DFT results

Calculations on scandium on the silicon site in 3C-SiC (#216) (total magnetization (μB): 0 for q = +1, 1 for q = 0) with DD-r²SCAN (remark: the spin is unsure; may be a broken-symmetry spin state; other motions may carry the capture; from an extrapolated curve; such barriers missed their lab check, and real ones can be far lower) yield an activation barrier for capture of an electron at charge +1, Marcus model of 2.10 eV.